Computed values

InGaZnO4 (amorphous, low density, 4.75 g/cm³), Zn atom (bonded to 5 O; 2.93 Å from the defect) at interstitial H (charge -1; as a hydroxyl; nearest metals Zn at 2.4 Å, In at 2.5 Å, Zn at 2.5 Å, Zn at 2.9 Å and Ga at 3.1 Å); HSE06 on r2SCAN geometries (remark: such values missed their lab check; a learned potential made the glass; metals trap two of the electrons, and in HSE06 such forms are almost never as stable as charge +1); ⁶⁷Zn C_Q -22.6 MHz
amorphous HfO2 between Ti3AlC(001) electrodes, Hf atom (bonded to 6 O at 2.05 to 2.76 Å and 1 Al at 2.97 Å; 2.4 Å into the amorphous HfO2 from the electrode's outer plane) in a stack; DFT-r2SCAN (remark: one small model of the interface; the stack's own moments are left out); Bader partial charge q of hafnium (ground state) 2.22 e; electron gain on the core-hole atom in bands within about 1 eV of the Fermi level 0.80
a-In-Zn-O (cation ratio In:Zn = 2:1), O atom (of a hydroxyl; neighbours Zn at 2.00 Å (which has 4 O), In at 2.18 Å (6 O), In at 2.26 Å (6 O); H at 1.011 Å; 1.01 Å from the defect) at interstitial H (charge +1; as a hydroxyl; nearest metals Zn at 2.3 Å, In at 2.6 Å, In at 2.7 Å, In at 2.8 Å and In at 2.8 Å); LAK on r2SCAN geometries (remark: such values missed their lab check; a learned potential made the glass); nuclear quadrupole coupling constant C_Q of ¹⁷O -3.82 MHz; EFG asymmetry parameter η 0.51
bare Ru(0001), reaction Ru(C6H6)(chd) → C12H13Ru* + H* (by C-H scission; Ru(C6H6)(chd) = (benzene)(1,3-cyclohexadiene)ruthenium) at a full inhibitor layer of bis(dimethylamino)dimethylsilane (bound by SiMe2(NMe2)2 → SiC6H17N2* + ½ H2; 1.9 per nm²), 1.57 nm² cell, gas at 10 Pa; transition-state theory on r2SCAN+rVV10 (remark: not checked against measurements; an unconfirmed saddle; the inhibitors move aside, over an unknown barrier; with estimated vibrations); Arrhenius activation energy Ea with the adsorbed state as initial state, T = 250 °C 0.68 eV; log10 of the pre-exponential factor for the reaction from the adsorbed state in s⁻¹ at 250 °C 12.9; log k (base 10, k in s⁻¹) for the surface reaction from the adsorbed state at 250 °C 6.3; log10 kr (reverse reaction, kr in s⁻¹) at 250 °C 5.2; log10 of the reactive sticking coefficient at 250 °C -5.1
bare Ir(111), surface Ir atom (bonded to H and 9 Ir; level with the adsorbate-free surface's top heavy atom; one of 4 alike) beside reacted AsH3 (split into As (on Ir) and 3 × H (on Ir)), coverage 0.98 per nm²; r2SCAN+rVV10 (remark: other products may be lower); bonded Ir–H distance 1.87 Å; d_min(Ir–Ir) 2.64 Å; largest bond length d(Ir–Ir) 2.76 Å
Fe–Sb pair (neutral atoms, isolated), lowest electronic state found; scalar-relativistic r2SCAN; ΔE from the lowest to the next-lowest electronic configuration found at R = 1.1 Å 0.75 eV; ΔE from the lowest to the next-lowest electronic configuration found at R = 1.2 Å 0.23 eV; ΔE from the lowest to the next-lowest electronic configuration found at R = 1.3 Å 0.03 eV; ΔE from the lowest to the next-lowest electronic configuration found at R = 1.4 Å 0.05 eV; ΔE from the lowest to the next-lowest electronic configuration found at R = 1.5 Å 0.22 eV; ΔE from the lowest to the next-lowest electronic configuration found at R = 1.6 Å 0.31 eV
bare Mo(110), tricarbonyl(trimethylenemethane)ruthenium adsorbed on a full inhibitor layer of bis(dimethylamino)dimethylsilane (bound by SiMe2(NMe2)2 → SiC6H17N2* + ½ H2; 2.0 per nm²), less one molecule per cell,, 1.54 nm² cell; transition-state theory on rev-vdW-DF2//r2SCAN+rVV10 (remark: not checked against measurements; the adsorbed molecule has taken so much charge that it has all but reacted; the inhibitors move aside, over an unknown barrier; with estimated vibrations); Arrhenius activation energy Ea,des for desorption of the intact molecule, T = 250 °C 5.01 eV; lg(k_des/s⁻¹), molecular desorption, T = 150 °C -39.8; lg(k_des/s⁻¹), molecular desorption, T = 250 °C -28.4; lg(k_des/s⁻¹), molecular desorption, T = 350 °C -20.7
the gas-phase dissociation Sn(SiCl3)Cl3⁻ → SnCl3⁻ + SiCl3; ωB97M-V//ωB97X-D3(BJ) (remark: not checked against measurements); energy of dissociation at 0 K 0.87 eV
beta-gallia [C2/m, #12], sodium substituting for gallium (Na_Ga), charge -1, spin 1/2, on the Ga site with 6 O at a mean 2.00 Å, about C1 symmetry, nucleus: Ga with 6 O at 1.94 to 2.07 Å, 4.45 Å from the atom with the most spin; DFT-HSE06 (remark: the isotropic part lacks core polarization); principal value of A(⁶⁹Ga) closest to zero -4.73 MHz; middle principal value of A(⁶⁹Ga) by magnitude -6.91 MHz; principal value of A(⁶⁹Ga) with the greatest magnitude -7.16 MHz
gas-phase EI fragmentation pathway CH3CF2 + e⁻ → CH3CF + F⁺ + 2e⁻, parent molecule: 1,1-difluoroethyl radical; ωB97M-V//ωB97X-D3(BJ) (remark: not checked against measurements); Eth (thermochemical, 0 K) 22.00 eV
a free-standing (110) film of 6 cation layers cut from tetragonal (P42/nmc) ZrO2, indexed on a 3.6 × 3.6 × 5.2 Å cell, with 2 NH3 taken up on each face per 26 Å² cell; r2SCAN+rVV10 (remark: not checked against measurements; it may have no barrier to the lower form; only metastable); ⟨dM–NH2⟩ for 1-coordinate surface NH2 2.16 Å; average Bader charge of surface NH2 bonded to 1 cation -0.62 e; ⟨dM–NH3⟩ for 1-coordinate surface NH3 2.37 Å; average Bader charge of surface NH3 bonded to 1 cation 0.04 e; mean surface M–(μ_2-O) bond distance 2.04 Å; avg. Bader charge of surface O (CN = 2) -1.27 e
C–In pair (neutral atoms, isolated), lowest electronic state found, relative to the separate atoms; scalar-relativistic r2SCAN (remark: not checked against measurements); energy relative to the separated atoms at R = 0.45 Å 843.8 eV; energy relative to the separated atoms at R = 0.5 Å 630.8 eV; energy relative to the separated atoms at R = 0.6 Å 354.8 eV; energy relative to the separated atoms at R = 0.7 Å 204.2 eV; energy relative to the separated atoms at R = 0.8 Å 122.2 eV; energy relative to the separated atoms at R = 0.9 Å 75.76 eV
Br* adlayer on C54-TiSi2(131) (Si/Ti termination, a < b < c), 1.11 nm² cell; rev-vdW-DF2; work function for an areal density of 8.1 adsorbates per nm² 5.34 eV; layer-averaged Bader charge of the adsorbates at a surface density of 8.1 nm⁻² -0.52 e; work function for an areal density of 9.0 adsorbates per nm² 5.41 eV; layer-averaged Bader charge of the adsorbates at a surface density of 9.0 nm⁻² -0.50 e
shorted thin-film capacitor of wurtzite-structured ZnO(0001) with N-terminated NbN(111) as top and bottom electrodes, 8 cation planes thick, rock-salt NbN strained to fit the film, abrupt single-domain model; PBEsol on r2SCAN+rVV10 geometries (remark: not checked against measurements; an electrode reconstructed; sensitive to the k-mesh; carriers spilled into the film in r2SCAN+rVV10, so barriers and fields reflect a pinned band edge, not the interface); internal electric field along the film normal (positive along the polarization) 2.8 MV/cm
transition state for diffusion of O into the ferromagnetic Ni(111) surface, 2.1 O atoms/nm², between its most stable site up to 2.15 Å deep and that 2.15 to 4.3 Å deep; rev-vdW-DF2; max. host atom displacement 0.29 Å; energy cost of distorting the host lattice 1.53 eV
AlN(10-10) with NH2 and H coadsorbed one per site on all first-layer Al and N atoms respectively, band of the N-H stretch of weakly hydrogen-bonded NH bonded to three Al (one mode per cell) at the reacting site before the step N-H* + MoO2Cl2 → N-MoO2Cl* + HCl, 0.9 nm² cell; rev-vdW-DF2; harm. freq. 3173 cm^-1
elemental silicon-I, cobalt interstitial (Co_i), net spin 2 μB at charge +1 and 1 μB at charge 0; DFT-r2SCAN (remark: the spin is unsure); ΔQ in the one-dimensional configuration coordinate diagram (+1/0) 0.59 amu^½ Å; peak atomic displacement for the +1/0 charge-state pair 0.03 Å
Ge (Fd-3m) with As on 0.463% of the Ge sites (2.0×10²⁰ cm⁻³), periodic array of neutral dopants, at the undoped r2SCAN lattice, no spin-orbit coupling, conduction band edge taken at L; DFT-r2SCAN (remark: not checked against measurements); undoped-host Γ-valley offset EΓ − Ec -0.062 eV; doping shift ΔEΓ − ΔEc of the CB valley at Γ relative to the band edge -0.033 eV; undoped-host conduction valley offset from the CBM at 0.81 along Γ→X 0.346 eV; (EΔ − Ec)_doped − (EΔ − Ec)_undoped for the conduction valley at k = 0.81 ΓX 0.003 eV
ZrCp(NMe2)3 adsorbed on bare α-quartz SiO2(0001), closed by siloxane bridges, coverage 0.70 per nm², intact; HSE06-D3//r2SCAN+rVV10 (remark: not checked against measurements); adsorption energy, defined as E(adsorbate/surface) − E(surface) − E(free adsorbate) -0.82 eV
an O vacancy near the interface of SiO2 on Si(001) (model 2), 1.4 Å into the Si from interface 1, total charge +1, reaction: Si-H-Si → Si-Si + H on a nearby anion; r2SCAN + harmonic transition-state theory (remark: one path at one site in one model; only H's modes are counted; no tunnelling; not checked against measurements); KIE (kH/kD) of the forward reaction at 125 °C 1.9; KIE (kH/kD) of the forward reaction at 400 °C 1.6; kinetic isotope effect on the reverse rate constant, kH/kD, at 125 °C 5.4; kinetic isotope effect on the reverse rate constant, kH/kD, at 400 °C 2.8
bare W(110), reaction MoCl5 → MoCl4* + Cl* at a full inhibitor layer of methanethiol (bound by MeSH → CH3S* + ½ H2; 8.1 per nm²), less one molecule per cell,, 1.48 nm² cell, gas at 10 Pa; transition-state theory on rev-vdW-DF2//r2SCAN+rVV10 (remark: not checked against measurements; each molecule is taken to wait as the bound ion; the adsorbed precursor is ionized, so this holds only at about one per cell; the reference layer relaxed to a lower form; with estimated vibrations); log k (base 10, k in s⁻¹) for the surface reaction from the adsorbed state at 400 °C 1.6
o-hafnium dioxide [Pca21, #29], fluorine–fluorine complex (F_O–F_O), in its lowest form at each charge; DFT-HSE06 (remark: not checked against measurements); change in defect formation energy at -1.5% volumetric strain under hydrostatic deformation, charge state 0 46 meV; change in defect formation energy at +1.5% volumetric strain under hydrostatic deformation, charge state 0 -48 meV; formation enthalpy change of the defect in charge state 0 with -2% equibiaxial strain in the (001) plane -82 meV; change in defect formation energy at -1% strain under uniaxial stress along [100], charge state 0 -6 meV; change in defect formation energy at +1% strain under uniaxial stress along [100], charge state 0 -3 meV
CaZn2Al2 [I4/mmm, #139]; RPBE (remark: not checked against measurements); areal ballistic conductance for transport normal to the (001) plane 0.556 ×10¹⁵ S/m²; areal ballistic conductance for transport normal to the (100) plane 0.620 ×10¹⁵ S/m²; areal ballistic conductance for transport normal to the (110) plane 0.624 ×10¹⁵ S/m²; areal ballistic conductance for transport normal to the (101) plane 0.646 ×10¹⁵ S/m²; areal ballistic conductance for transport normal to the (111) plane 0.632 ×10¹⁵ S/m²; orientation-averaged ballistic conductance per unit area 0.627 ×10¹⁵ S/m²
CH(ads) → C(ads) + H(ads) on IrAl(110) with Al/Ir termination; RPBE//rev-vdW-DF2 (remark: the surface itself rearranges); activation energy from the adsorbed reactant 1.56 eV